Calculated properties

According to HSE06+D3(BJ), a 2D sheet of AuGaBrI3 in P1 (2-layer stack) has a computed smallest direct gap of 2.882 eV. According to hybrid DFT (HSE06), the (100) Sn2SiGe3 surface in I-4m2 (4.2 Å slab, dangling bonds saturated with H) has a computed smallest direct gap of 1.810 eV. According to r2SCAN+D4+SOC, Al2BP2As in I-4m2 has a computed smallest direct gap of 1.060 eV. At the hybrid DFT (HSE06) level, the (11-20) Cd4SnS4Se surface in R3m (3.9 Å thick film) shows a computed smallest direct gap of 2.988 eV.